Computed values

The (102) surface of Li3BaCuTe3 in Pmm2 was studied in r²SCAN+rVV10, where its surface energy equals 0.40 J/m2. Within r2SCAN, the (210) surface of Cd8O7Te in Fm-3m (remark: perhaps lowered by a distortion) is found to have a surface energy of 0.20 J/m2.